First-principles data

r²SCAN+U run on CuMoO4-III (remark: without scattering by spins) finished: a-axis lattice thermal conductivity κ_lat at 300 K (r2SCAN+U, phonon BTE) = 5.26 W m⁻¹ K⁻¹, b-axis lattice thermal conductivity κl at T = 300 K from Boltzmann transport theory at the r²SCAN+U level = 6.75 W m⁻¹ K⁻¹, κph ∥ c (300 K, BTE, r2SCAN with Hubbard U) = 4.72 W m⁻¹ K⁻¹, largest principal value of the r2SCAN+U BTE lattice thermal conductivity tensor at 300 K = 8.42 W m⁻¹ K⁻¹, orientation-averaged κph at 300 K with all elements monoisotopic (Boltzmann transport, r2SCAN with a Hubbard U correction) = 5.93 W m⁻¹ K⁻¹